Mg5Ni2O8 (magnesium nickel oxide) (Immm); r2SCAN+U; density: 4.23 g cm⁻³; E_compound − E_competing phases: -2 meV per atom
LaTe2S (Cmcm); optB86b-vdW; magnetization M: 0.00 Bohr magnetons per atom
intermetallic K2CaBi3 (P63/mmc); PBE; average volume per atom: 36.4 Å3/atom
CaAgBr3 (calcium silver bromide) (R-3); HSE06; calculated electronic band gap: 4.25 eV